Crystal; Case; Method; Remark; Result
aqueous-phase Si–N bond breaking by HF in silicon nitride modeled by the SiF3-NHSiF3 cluster; 1 M etchant, 3 more waters treated explicitly, associative channel; ωB97M-V/C-PCM//B3LYP-D4; this method missed its lab check; "Gibbs free energy of the reactant complex relative to the separated reactants at 25 °C 23.2 kJ/mol; Gibbs energy change at 25 °C on going from the separated reactants to transition state 1 (Si-F formation accompanied by 2 H transfers) 29.8 kJ/mol; ΔG of the first intermediate (adduct) vs. separated reactants at 25 °C -6.1 kJ/mol; ΔG_TS2 relative to the free reactants (Si-O bond forming, T = 25 °C) 25.6 kJ/mol; Gibbs energy ΔG of the 2nd intermediate (addition complex) relative to the infinitely separated reactants at 25 °C 23.9 kJ/mol; Int3 adduct free energy vs. free reactants (25 °C) -32.7 kJ/mol"
interstitial oxygen near the interface between Si2N2O and Si(001); distance to interface 1 = 4.4 Å, in a-Si2N2O, CN(Si) = 2 at q = 0, CN(Si) = 3 at q = -2; DFT-HSE06; "one site in one model; a metastable level; not converged with the cell's size; this method missed its lab check"; "trap energy ET − EV for the -1/-2 transition, referenced to the Si valence band 0.35 eV; trap depth below the Si conduction band, -1/-2 transition 0.78 eV; thermodynamic charge-state transition energy (-1/-2) measured from the valence band top of amorphous Si2N2O 2.00 eV; thermodynamic transition level (-1/-2), energy below the conduction band minimum of amorphous Si2N2O 3.01 eV"